First-principles data

[r²SCAN] Mg4Al3 (C2/m): imaginary part of the interband dielectric function at 3 eV = 5.1, imaginary part of the interband dielectric function at 5 eV = 1.0